RPBE//r2SCAN+rVV10 predicts that the ligand transfer F* + Hacac → acac* + HF, which hands acac to a top Si atom (originally bonded to 3 O and 1 F) on α-cristobalite SiO₂(101) with 4.9 F atoms per nm² (1.63 nm² cell) (remark: not checked against measurements) has an adsorption energy E_ads prior to reaction, with negative values for exothermic adsorption of 0.21 eV, an E(adsorbed products) − E(separated reactants) of 1.07 eV and an energy of reaction from isolated reactants to desorbed products, with the surface in its most stable structure found of 1.16 eV.
rev-vdW-DF2//r2SCAN+rVV10 gives the reaction SiHCl3(g) → SiHCl2* + Cl* (dissociative adsorption) at the two atoms of one dimer (bare Si and bare Si) on H-terminated Si(001)-(2×1) apart from the reaction site, with one subsurface C atom directly below the reaction site (2.36 nm² cell) (remark: not checked against measurements) an E_ads of the unreacted molecule (negative = bound) of -0.42 eV and an energy change on going from the separated reactants to the product of -2.44 eV.
rev-vdW-DF2//r2SCAN+rVV10 gives the reaction Si2H6(g) → Si2H5* + H* (dissociative adsorption; Si2H5 goes to the Ge atom and H to the Si atom) at two bonded surface atoms (bare Si and bare Ge) on otherwise H-covered Si(110) (1.25 nm² cell) (remark: not checked against measurements) an E_ads of the unreacted molecule (negative = bound) of -0.43 eV and an energy change on going from the separated reactants to the product of -1.85 eV.
r2SCAN+rVV10 gives the etch step F2(g) → F (on a further Si and a further Si) + F (on a further Si), with the surface's Si-Si parted (the first reaction of F2 near the Ge-Si back bond of (*Si)GeF3; once the site has reacted with 2 F2; Ge in place of the reacting Si atom) on dimer-reconstructed Si(100)-(2×1) surface with each dimer atom capped by one F (1.18 nm² cell) (remark: not checked against measurements) an adsorption energy E_ads prior to reaction, with negative values for exothermic adsorption of -0.17 eV and an energy change from the separated reactants to the product of -5.73 eV.
r2SCAN+rVV10 predicts that the reaction O-H* + MoO2Cl2 → O-MoO2Cl* + HCl (first ligand exchange) on hydroxylated (111) surface of bixbyite-type In₂O₃, bearing 3.4 bridging OH groups per square nanometre (1.78 nm² cell) (remark: not checked against measurements; a more strongly bound state lies off this path) has an E_ads of the unreacted molecule (negative = bound) of -2.05 eV.
r2SCAN+rVV10 gives the etch step *NH + HF(g) → F (on 1 Al) + *NH-H (HF splitting its H-F bond; once the site has reacted with 1 HF) on adsorbate-free AlN(101̄0) (0.93 nm² cell) (remark: not checked against measurements) an adsorption energy E_ads prior to reaction, with negative values for exothermic adsorption of -1.51 eV and an energy change from the separated reactants to the product of -2.66 eV.
r2SCAN+rVV10 gives the etch step (*N)3SiF + H2O(g) → (*N)2SiF(OH) + *NH (H2O breaking the Si-N back bond) on a-Si₃N₄ surface model with 4.3 NH₂ sites and 4.3 NH sites per nm² (at the Si that starts bonded to F at 1.61, N at 1.74, N at 1.74 and N at 1.75 Å, whose 1.74 Å bond breaks, 1.16 nm² cell) (remark: not checked against measurements; one patch of a glass that a learned potential made; one site of one small amorphous model; the surface is metastable, as it has a lower form) an adsorption energy ΔE_ads of the unreacted species (more negative = more strongly bound) of -0.62 eV.
r2SCAN+rVV10 predicts that the reaction SiMe3(NMe2) → SiMe3* + NMe2* (dissociative adsorption) on bare m-HfO₂(1̄11) (1.31 nm² cell) (remark: not checked against measurements) has an E_ads of the unreacted molecule (negative = bound) of -1.40 eV, an energy change on going from the separated reactants to the product of -1.48 eV and an energy of reaction from isolated reactants to product, at the best site identified of -1.93 eV.
RPBE//r2SCAN+rVV10 gives the reaction N2H4 → NHNH2* + H* (dissociative adsorption) on clean W(110) (1.13 nm² cell) (remark: not checked against measurements) an E_ads of the unreacted molecule (negative = bound) of -1.02 eV and an energy change on going from the separated reactants to the product of -2.19 eV.
HSE06-D3(BJ)//r2SCAN+rVV10 with a CCSD(T) cluster correction gives the etch step (*Ge)2(*GeH)GeH + HCl(g) → (*Ge)2(*GeH)GeCl + H2(g) (HCl replacing H) on hydrogen-passivated Ge(100)-2×1 surface with one hydrogen atom on each dimer atom (1.28 nm² cell) (remark: not checked against measurements) an adsorption energy ΔE_ads of the unreacted species (more negative = more strongly bound) of -0.20 eV, a reaction energy ΔEr (free reactants → free products) of -0.61 eV, a final-state energy relative to the separated reactants (products still adsorbed) of -0.67 eV and an E_des of the gaseous product of 0.06 eV.